According to r²SCAN, tetragonal Hf2 Rh1 Ti1 in P4/mmm, no. 123 has a states at the Fermi level of 0.44 per eV per atom.

At the r2SCAN+U+rVV10 level, monoclinic H12 N6 Ni1 O4 in C2/m, no. 12 shows an electron density of states mass of 5.9 m_e, an effective density of conduction states at 300 K of 3.6e+20 per cm³, a distance to the next conduction band of its spin of 0.10 eV, a distance to the conduction bottom of the other spin of 0.07 eV, a hole mass of 5.8 m_e and a hole density of states mass of 5.3 m_e.